DFT results

## Ga2SnI6 [R3], sheet, 4 layers
DFT (LDA) results
electron affinity: 4.1 eV

## LaBiO₂Te (100) surface [I4mm, no. 107], 6.1 Å film
hybrid DFT (HSE06) results
electron affinity: 4.1 eV

## Pb₄SSe₂Te (112̄0) surface [R3m, no. 160], 8.7 Å film
HSE03 results
electron affinity: 3.4 eV

## Rb4IrO4 [I4/m], (100) surface, 12.2 Å film
HISS results
remark: not the ground state
electron affinity: 0.9 eV